First-principles data

Si migration along the Si²⁺–O–Si⁴⁺ path at the Si(001)/SiO₂ interface (model A, across-type path 17, Si–O–Si angle 144°) was studied in PET-MAD (a learned potential), where its ΔEf referenced to the same atom in the Si crystal equals 2.41 eV and its hop reaction energy (EFS − EIS) equals 0.674 eV. Within PET-MAD (a learned potential), the elementary Al diffusion step along Si(+1)–O–Si(+4) at crossing 28 (150° Si–O–Si angle) of the model A Si(110)–SiO₂ boundary is found to have a ΔEf referenced to the same atom in the Si crystal of -0.186 eV and an activation barrier Ea for the diffusion jump of 2.55 eV. Within PET-MAD (a learned potential), As migrating along the Si⁰–Si³⁺–O path at the Si(111)/SiO₂ interface (model A, entry 13, Si–Si distance 2.34 Å, Si–O–Si angle 133°) under -7.0% strain is found to have a ΔEf referenced to the same atom in the Si crystal of 2.88 eV and a hop reaction energy (EFS − EIS) of 2.56 eV. the O–Ge–O diffusion pathway for beryllium around site 141 in Ge-substituted amorphous SiO₂ (Ge in place of Si⁴⁺, model E, Si–O–Si angles of 164° and 120°) was studied in DFT-HSE06, where its ΔEf referenced to the same atom in the Si crystal equals -1.04 eV and its activation barrier Ea for the diffusion jump equals 0.937 eV. C migration along Si³⁺–O–Si³⁺ at the Si(110)/SiO₂ interface under -0.1% strain (model A, across site 22, Si–O–Si angle 145°) was studied in PET-MAD (a learned potential), where its ΔEf referenced to the same atom in the Si crystal equals 4.13 eV and its activation barrier Ea for the diffusion jump equals 0.66 eV. Within DFT-HSE06, an atom of sodium moving across linkage 15 (Si²⁺-O-Si⁴⁺, bond angle of 142 degrees) in model A of the interface between Si(001) and SiO₂ is found to have a ΔEf referenced to the same atom in the Si crystal of -2.76 eV, a hop reaction energy (EFS − EIS) of 0.932 eV and an activation barrier Ea for the diffusion jump of 1.28 eV. P hopping along O-Si⁴⁺-O in amorphous SiO2 with an oxygen vacancy (around 105: Si-O-Si 144° and 167°) at +1.0% strain was studied in PET-MAD (a learned potential), where its ΔEf referenced to the same atom in the Si crystal equals 4.22 eV and its hop reaction energy (EFS − EIS) equals -1.04 eV. Within r2SCAN (VASP, on a learned potential's structure), S hopping along O-Si⁴⁺-O in amorphous SiO2, model C (around 144: Si-O-Si 165° and 142°) at -1.4% strain is found to have a ΔEf referenced to the same atom in the Si crystal of 2.41 eV and a hop reaction energy (EFS − EIS) of -0.780 eV. Within r2SCAN (VASP, relaxed), the elementary silicon diffusion step along the O–Si⁴⁺–NH linkage (O replaced by NH) at the SiO₂-on-Si(001) boundary (structural model A, around site 19, 144° and 155° Si–O–Si bridges) is found to have a ΔEf referenced to the same atom in the Si crystal of 2.77 eV and a hop reaction energy (EFS − EIS) of 0.754 eV. Within PET-MAD (a learned potential), I migration along the NH–Si⁴⁺–O path (NH replacing O) in amorphous SiO₂ (model A, around site 116, Si–O–Si angles of 154° and 141°) is found to have a ΔEf referenced to the same atom in the Si crystal of -0.455 eV and an activation barrier Ea for the diffusion jump of 2.23 eV. the Si jump along the C–O–Si(IV) linkage at the +5.0%-strained Si(001)–SiO₂ interface (C on the Si(III) site, model A, crossing no. 4, Si–O–Si angle of 131°) was studied in PET-MAD (a learned potential), where its ΔEf referenced to the same atom in the Si crystal equals 2.32 eV and its hop reaction energy (EFS − EIS) equals 1.51 eV. Within DFT-HSE06, the O hop through the O-Si(IV)-O unit in amorphous SiO₂ (structure D, site 40, ∠Si-O-Si = 123° and 128°) is found to have a ΔEf referenced to the same atom in the Si crystal of 3.74 eV, a hop reaction energy (EFS − EIS) of 1.33 eV and an activation barrier Ea for the diffusion jump of 2.84 eV.